Simulation summary

[DFT-r2SCAN] 4H-carborundum, S at the C position next to an interstitial F atom, 4H structure, charge state -1, at the carbon site coordinated by 4 silicon atoms at 1.88 to 1.90 Å (remark: such values missed their lab check; the frozen core may make Si's shifts 10 to 20% too large): Si 2p EB(defective) − EB(pristine) in the initial-state picture for an atom 1.7 Å from the defect centre = 0.51 eV, Si 2p core-electron binding energy shift ΔCEBE referenced to defect-free bulk (initial-state model, mean of 2 atoms at a distance of 2.2 Å from the defect centre) = 0.29 eV, Si 2p core-electron binding energy shift ΔCEBE referenced to defect-free bulk (initial-state model, mean of 2 atoms at a distance of 2.8 Å from the defect centre) = 0.04 eV, Si 2p EB(defective) − EB(pristine) in the initial-state picture for an atom 3.1 Å from the defect centre = -0.09 eV, Si 2p EB(defective) − EB(pristine) in the initial-state picture for an atom 3.4 Å from the defect centre = -0.72 eV, Si 2p EB(defective) − EB(pristine) in the initial-state picture for an atom 4.4 Å from the defect centre = -0.46 eV